{"compound": "MoTaS4", "space_group": "P-6m2", "system": "-1.5% [0001] uniaxial strain", "method": "r2SCAN+rVV10", "lattice constant a [Å]": 3.255, "lattice constant c [Å]": 12.15, "density [g/cm³]": 6.036, "mean distance to the nearest neighbour [Å]": 2.436, "shortest distance from Mo to its first shell of neighbours [Å]": 2.421, "longest distance from Mo to its first shell of neighbours [Å]": 2.421}